Ti6Mo2Zn in C2/m, (001) surface, ending in Ti over Ti and Ti
functional: r2SCAN meta-GGA
work function: 3.38 eV